DFT results

Q: What does r²SCAN give for decohesion at a (111) layer of bismuth atoms substituting for rhodium in cubic Rh (#225) (4.0 Bi atoms/nm² (1 per 4 primitive surface cells), charge-neutral supercell, cleaved between atomic layers 2.19 Å apart)?
A: The rigid separation energy (rigidly separated, far apart) is 3.444 J/m².

Task: estimate the r²SCAN result for decohesion at a (100) layer of magnesium atoms substituting for copper in cubic Cu (#225) (3.92 Mg atoms/nm² (1 per 4 primitive surface cells), charge-neutral supercell, cleaved between atomic layers 1.79 Å apart).
Answer: rigid separation energy (at a rigid opening of 2.2 Å) 2.911 J/m² and rigid separation energy (rigidly separated, far apart) 3.248 J/m²

Q: What does r²SCAN give for cleavage along the (100) plane of tetragonal IrO2 (#136) (rutile form, two oxygen-terminated surfaces, layer spacing at the cut 0.53 Å before cleavage) (remark: r2SCAN probably overstates the clean faces' magnetism)?
A: The rigid separation energy (at a rigid opening of 1.4 Å) is 4.232 J/m², the rigid separation energy (at a rigid opening of 1.9 Å) is 4.721 J/m², the rigid separation energy (at a rigid opening of 2.6 Å) is 4.953 J/m², the rigid separation energy (at a rigid opening of 3.6 Å) is 5.034 J/m² and the rigid separation energy (rigidly separated, far apart) is 5.047 J/m².

Task: estimate the r²SCAN result for cleavage along the (111) plane of cubic PbSe (#225) (interlayer spacing 1.78 Å at the cut, Se termination on one face and Pb on the other).
Answer: rigid separation energy (at a rigid opening of 1.05 Å) 1.008 J/m², rigid separation energy (at a rigid opening of 1.4 Å) 1.450 J/m², rigid separation energy (at a rigid opening of 1.9 Å) 1.905 J/m², rigid separation energy (at a rigid opening of 2.6 Å) 2.240 J/m² and rigid separation energy (at a rigid opening of 3.6 Å) 2.437 J/m²

Task: estimate the PBEsol result for decohesion at a (0001) layer of gold atoms substituting for cobalt in hexagonal Co (#194) (4.78 Au atoms/nm² (1 per 4 primitive surface cells), charge-neutral supercell, cleaved between atomic layers 1.98 Å apart).
Answer: rigid separation energy (at a rigid opening of 0.25 Å) 0.397 J/m², rigid separation energy (at a rigid opening of 0.45 Å) 0.997 J/m², rigid separation energy (at a rigid opening of 0.51 Å) 1.190 J/m², rigid separation energy (at a rigid opening of 0.65 Å) 1.638 J/m², rigid separation energy (at a rigid opening of 0.9 Å) 2.365 J/m² and rigid separation energy (at a rigid opening of 1.4 Å) 3.400 J/m²

Q: What does r²SCAN give for cleavage through a sheet of Se on Mo sites in the (100) plane of Mo (Im-3m) (2.52 Se per nm² or 1 per 4 primitive cells of the plane, neutral cell, cut between atomic planes 1.58 Å apart) (remark: r2SCAN probably overstates the clean faces' magnetism)?
A: The rigid separation energy (at a rigid opening of 0.25 Å) is 0.417 J/m², the rigid separation energy (at a rigid opening of 0.45 Å) is 1.052 J/m², the rigid separation energy (at a rigid opening of 0.58 Å) is 1.509 J/m², the rigid separation energy (at a rigid opening of 0.65 Å) is 1.757 J/m², the rigid separation energy (at a rigid opening of 0.9 Å) is 2.603 J/m² and the rigid separation energy (at a rigid opening of 1.4 Å) is 3.970 J/m².